Computed values

With r²SCAN+rVV10, we obtain for a surface Ni atom (bonded to 6 Al and 4 Ni, and to Ti of the adsorbate; 0.1 Å below the adsorbate-free surface's top heavy atom; one of 2 alike) beside intact adsorbed Ti(NMe2)4 on bare NiAl(110) (coverage 1.08 per nm²) a distance from Ni to its nearest bonded Al neighbour of 2.38 Å, a longest Ni–Al bond length of 2.52 Å, a shortest Ni–Ni bond length of 2.71 Å, a Ni-Ni bond length (max) of 2.94 Å and a d(Ni–Ti_ads) of 3.12 Å.